Q: What does PBEsol give for wurtzite Zn0.67Mg0.33O with Sn on 4.17% of the cation sites and compensating vacancies on 4.17% of the cation sites (stress-free, one quasi-random Zn28Mg16Sn2O48 cell, lowest unconstrained path found for polarization reversal in 48 formula units) (remark: not checked against measurements)?
A: The ferroelectric switching barrier is 17.6 meV per formula unit.

Q: What does r2SCAN give for ZrO2 (polar orthorhombic, No. 29) doped with Sr and Mo on 6.25% and 6.25% of the cation sites respectively (stress-free, one SQS (Zr28Sr2Mo2O64), homogeneous switching, polar layers become spacers and spacers become polar) (remark: not checked against measurements)?
A: The ferroelectric switching barrier is 11.1 meV per formula unit, the ΔE(reversed − initial), same dopant site occupancy is -4.0 meV per formula unit and the ½ΔP on switching, c-axis component is 43.6 μC cm⁻².

Q: What does HSE06 on r2SCAN+rVV10 geometries give for polar orthorhombic (Pca21) HfO2 with Ce on 12.5% of the cation sites ((001) film at -2% biaxial strain, one quasi-random Hf28Ce4O64 cell, uniform polarization reversal through the tetragonal structure) (remark: not checked against measurements)?
A: The ferroelectric switching barrier is 53.8 meV per formula unit.

Task: estimate the HSE06 on r2SCAN+rVV10 geometries result for Sr-doped, O-deficient Pca2_1 HfO2 with Sr on 3.12% of cation sites and O vacancies on 1.56% (charge-compensating) plus 1.56% (uncompensated) of the O sites (zero external stress, single Hf31SrO62 SQS cell, concerted ferroelectric switching by O migration across the cation layers via Pbcm) (remark: not checked against measurements).
Answer: ferroelectric switching barrier 189.3 meV per formula unit

Task: estimate the HSE06 on r2SCAN+rVV10 geometries result for magnesium- and silicon-codoped wurtzite AlN, with 8.33% and 8.33% of cation sites occupied, respectively (biaxially strained (+3%) (0001) film, single Al40Mg4Si4N48 SQS, coherent polarization reversal through the layered hexagonal phase) (remark: not checked against measurements).
Answer: ferroelectric switching barrier 208.3 meV per formula unit

Task: estimate the LDA result for polar orthorhombic (Pca21) Hf0.5Zr0.5O2 with Ti on 12.5% of the cation sites ((001) film at 0% biaxial strain, one quasi-random Hf14Zr14Ti4O64 cell, uniform polarization reversal through the tetragonal structure) (remark: not checked against measurements; the tetragonal structure is distorted).
Answer: ferroelectric switching barrier 55.6 meV per formula unit, ΔE(reversed − initial), same dopant site occupancy 2.4 meV per formula unit and ½ΔP on switching, c-axis component 58.1 μC cm⁻²

Q: What does PBEsol give for gallium-doped Hf0.25Zr0.75O2 in the polar Pca2_1 phase, Ga on 12.5% of cation sites with compensating V_O on 3.12% of O sites (fully relaxed, one Zr21Hf7Ga4O62 SQS, lowest unconstrained polarization switching pathway found for 32 f.u.) (remark: not checked against measurements; the polar phase is strongly distorted)?
A: The ferroelectric switching barrier is 65.6 meV per formula unit.

Task: estimate the r2SCAN+rVV10 result for polar orthorhombic (Pca21) Hf0.5Zr0.5O2 with Zn on 3.12% of the cation sites and compensating vacancies on 1.56% of the O sites ((001) film at -2% biaxial strain, one quasi-random Zr16Hf15ZnO63 cell, lowest unconstrained path found for polarization reversal in 32 formula units) (remark: not checked against measurements; the path passes a structure below both polar states).
Answer: ferroelectric switching barrier 28.5 meV per formula unit

Task: estimate the r2SCAN+rVV10 result for polar orthorhombic (Pca21) Hf0.5Zr0.5O2 with La on 6.25% of the cation sites and W on 3.12% of the cation sites (stress-free, one quasi-random Zr15Hf14La2WO64 cell, uniform polarization reversal with the polar and spacer layers swapping roles) (remark: not checked against measurements).
Answer: ferroelectric switching barrier 38.0 meV per formula unit, ΔE(reversed − initial), same dopant site occupancy 2.5 meV per formula unit and ½ΔP on switching, c-axis component 51.6 μC cm⁻²

Q: What does LDA give for erbium-doped ZrO2 in the polar Pca2_1 phase, Er on 6.25% of cation sites with compensating V_O on 1.56% of O sites ((001) layer under equibiaxial strain of 0%, one Zr30Er2O63 special quasi-random cell, domain-wall-free switching through Pbcm with oxygen displaced across the cation layers) (remark: not checked against measurements)?
A: The ferroelectric switching barrier is 137.5 meV per formula unit, the ΔE(reversed − initial), same dopant site occupancy is 2.0 meV per formula unit and the ½ΔP on switching, c-axis component is 66.6 μC cm⁻².

Task: estimate the LDA result for scandium-doped HfO2 in the polar Pca2_1 phase, Sc on 6.25% of cation sites with compensating V_O on 1.56% of O sites (biaxially strained (0%) (001) film, single Hf30Sc2O63 SQS, coherent polarization reversal by exchange of the polar and nonpolar spacer layers) (remark: not checked against measurements).
Answer: ferroelectric switching barrier 66.1 meV per formula unit, ΔE(reversed − initial), same dopant site occupancy 13.8 meV per formula unit and ½ΔP on switching, c-axis component 52.8 μC cm⁻²

Q: What does r2SCAN+rVV10 give for magnesium- and zirconium-codoped wurtzite AlN, with 8.33% and 8.33% of cation sites occupied, respectively ((0001) film, -1% biaxial strain, one Al40Mg4Zr4N48 SQS, lowest-barrier unconstrained switching path found, 48 f.u.) (remark: not checked against measurements)?
A: The ferroelectric switching barrier is 83.7 meV per formula unit.

Q: What does LDA give for wurtzite GaN with Ca on 16.7% of the cation sites and Si on 16.7% of the cation sites ((0001) film at +2% biaxial strain, one quasi-random Ga32Ca8Si8N48 cell, lowest unconstrained path found for polarization reversal in 48 formula units) (remark: not checked against measurements)?
A: The ferroelectric switching barrier is 76.4 meV per formula unit.

Task: estimate the LDA result for wurtzite ZnO with Li on 4.17% of the cation sites and compensating vacancies on 2.08% of the O sites (stress-free, one quasi-random Zn46Li2O47 cell, uniform polarization reversal through the layered hexagonal structure) (remark: not checked against measurements).
Answer: ferroelectric switching barrier 102.2 meV per formula unit, ΔE(reversed − initial), same dopant site occupancy 0.4 meV per formula unit and ½ΔP on switching, c-axis component 85.2 μC cm⁻²

Q: What does HSE06 on r2SCAN+rVV10 geometries give for wurtzite Al0.75Sc0.25N with O on 6.25% of the anion sites and compensating vacancies on 2.08% of the cation sites ((0001) film at -1% biaxial strain, one quasi-random Al35Sc12N45O3 cell, uniform polarization reversal through the layered hexagonal structure) (remark: not checked against measurements)?
A: The ferroelectric switching barrier is 351.9 meV per formula unit.

Q: What does LDA give for lutetium-doped Hf0.5Zr0.5O2 in the polar Pca2_1 phase, Lu on 6.25% of cation sites with compensating V_O on 1.56% of O sites ((111) layer under equibiaxial strain of 0%, one Hf15Zr15Lu2O63 special quasi-random cell, domain-wall-free switching through Pbcm with oxygen displaced across the cation layers) (remark: not checked against measurements)?
A: The ferroelectric switching barrier is 154.4 meV per formula unit, the ΔE(reversed − initial), same dopant site occupancy is 2.7 meV per formula unit and the ½ΔP on switching, c-axis component is 66.3 μC cm⁻².

Q: What does HSE06 on r2SCAN+rVV10 geometries give for wurtzite BeO doped with 50% Zn on the cation sites (zero stress, single Be24Zn24O48 SQS, homogeneous polarization switching via the nonpolar h-BN-like phase) (remark: not checked against measurements)?
A: The ferroelectric switching barrier is 230.6 meV per formula unit.

Q: What does LDA give for gallium-doped Hf0.5Zr0.5O2 in the polar Pca2_1 phase, Ga on 12.5% of cation sites with compensating V_O on 3.12% of O sites ((111) layer under equibiaxial strain of +2%, one Hf14Zr14Ga4O62 special quasi-random cell, domain-wall-free switching through Pbcm with oxygen displaced across the cation layers) (remark: not checked against measurements; the polar phase is strongly distorted; includes an atom's hop to another site)?
A: The ferroelectric switching barrier is 134.4 meV per formula unit, the ΔE(reversed − initial), same dopant site occupancy is 5.7 meV per formula unit and the ½ΔP on switching, c-axis component is 81.1 μC cm⁻².

Q: What does HSE06 on r2SCAN+rVV10 geometries give for polar orthorhombic (Pca21) Hf0.5Zr0.5O2 with Sr on 3.12% of the cation sites and compensating vacancies on 1.56% of the O sites ((001) film at +3% biaxial strain, one quasi-random Zr16Hf15SrO63 cell, uniform polarization reversal with the polar and spacer layers swapping roles) (remark: not checked against measurements; the path passes a structure below both polar states; may be too low, as this method's own top may lie elsewhere)?
A: The ferroelectric switching barrier is 1.7 meV per formula unit.

Q: What does r2SCAN give for magnesium- and hafnium-codoped wurtzite AlN, with 16.7% and 16.7% of cation sites occupied, respectively ((0001) film, 0% biaxial strain, one Al32Mg8Hf8N48 SQS, lowest-barrier unconstrained switching path found, 48 f.u.) (remark: not checked against measurements)?
A: The ferroelectric switching barrier is 62.0 meV per formula unit.

Task: estimate the PBEsol result for strontium-doped HfO2 in the polar Pca2_1 phase, Sr on 3.12% of cation sites with compensating V_O on 1.56% of O sites (biaxially strained (+2%) (001) film, single Hf31SrO63 SQS, coherent polarization reversal by exchange of the polar and nonpolar spacer layers) (remark: not checked against measurements).
Answer: ferroelectric switching barrier 17.7 meV per formula unit, ΔE(reversed − initial), same dopant site occupancy 12.8 meV per formula unit and ½ΔP on switching, c-axis component 42.7 μC cm⁻²

Task: estimate the HSE06 on r2SCAN+rVV10 geometries result for Hf0.5Zr0.5O2 (polar orthorhombic, No. 29) doped with Mg and W on 6.25% and 6.25% of the cation sites respectively (fully relaxed, one Hf14Zr14Mg2W2O64 SQS, lowest unconstrained polarization switching pathway found for 32 f.u.) (remark: not checked against measurements).
Answer: ferroelectric switching barrier 26.1 meV per formula unit

Task: estimate the r2SCAN+rVV10 result for wurtzite GaN with Be on 8.33% of the cation sites and Ge on 8.33% of the cation sites (stress-free, one quasi-random Ga40Be4Ge4N48 cell, lowest unconstrained path found for polarization reversal in 48 formula units) (remark: not checked against measurements).
Answer: ferroelectric switching barrier 110.7 meV per formula unit

Task: estimate the HSE06 on r2SCAN+rVV10 geometries result for tin-doped HfO2 in the polar Pca2_1 phase, Sn on 6.25% of cation sites (biaxially strained (-2%) (111) film, single Hf30Sn2O64 SQS, coherent polarization reversal by exchange of the polar and nonpolar spacer layers) (remark: not checked against measurements; may be too low, as this method's own top may lie elsewhere; another path to the same state is lower).
Answer: ferroelectric switching barrier 37.7 meV per formula unit